First-principles data

CsLaHg2Cd2 [P63/mmc] by r2SCAN -> room-temperature resistivity 61.5 μΩ·cm
LiTaB4 [P6/mmm] by r2SCAN -> density 6.94 g cm⁻³, formation energy with respect to competing phases 26 meV/atom, cohesion energy 6.22 eV per atom, total DOS at the Fermi energy 0.10 per eV per atom
LaOS [C2/m] by r²SCAN with independent particles and G0W0's gap, where absorption reaches 1 per μm (remark: by direct transitions alone, 0.35 eV above the indirect gap) -> photon energy at α = 1 × 10⁴ cm⁻¹ 4.22 eV
KSiBO4 [Pna21] by r2SCAN -> E_f -2.74 eV per atom
K2MoGe2 [R-3], wavelength: 555, thickness: 200 by r²SCAN, from the optical spectrum -> Drude plasma energy ħω_p 2.14 eV
BaAl2F8 [C2/m] by r2SCAN -> magnetization M 0.00 μ_B/atom
CaRu2As2 [I4/mmm] by linear response in PBEsol -> electron-phonon coupling strength 0.25
LiRhPtAl [F-43m] by PBEsol -> magnetization M 0.00 μ_B/atom